First-principles data

* BaAgBiS₃ (space group P2₁/m): r²SCAN shifted to the HSE06 gap with spin–orbit coupling long-wavelength refractive index 2.83, high-frequency dielectric constant 8.03, refractive index at 589 nm 3.26, long-wavelength Δn 0.137, optical anisotropy Δn (589 nm) 0.227, threshold energy for direct absorption of 1 per micrometer 1.83 eV
* C₇H₃N₄I (space group P2₁): r²SCAN+rVV10 first-neighbor distance r(C–H) 1.08 Å, first-neighbor distance r(C–N) 1.16 Å, distance between nearest nitrogen atoms 1.30 Å, first-neighbor distance r(C–I) 2.07 Å
* Tl₂NiHfO₆ (space group R3): r²SCAN+U Ni-site μ_spin magnitude (incl. SOC) 1.72 μB
* Ti₆IrSe₂ (space group P6̄2m): r2SCAN meta-GGA bulk resistivity times mean free path along the axis where the product is largest 38.3 ×10⁻¹⁶ Ω m²